Computed values

Rh2CdPb3 [#42] | DFT (PBE) | mean density of states in a window of roughly ±0.4 eV centred on E_F 0.568 states/eV per atom
ZrVAs2Cl2 [#6], 2D sheet, 2-layer-thick film | DFT-LDA | magnetic moment per atom 0.1 μB per atom
Sb4AsTe4Br [#8], 2D sheet, 2-layer-thick film | hybrid DFT (HSE06) (remark: doubtful) | conduction band minimum below the vacuum level 5.0 eV
HfVO4 [#65], (100) facet, 9.8 Å thick layer | DFT (PBEsol) | average nearest-neighbor distance ⟨d_NN⟩ 1.902 Å | height difference between the highest and lowest nuclei in the film 9.156 Å | separation of the closest pair of atoms 1.799 Å